HSE06 run on Ta2O5 in Cmmm, +1.5% [001]/[100] shear strain finished: calculated energy band gap = 3.68 eV; vs measured: unstrained Ta2O5 (phase not stated): band gap 4.0 eV (approximate)
AM05+SOC run on AgHfMg4 in P4/mmm finished: calculated energy band gap = 0.00 eV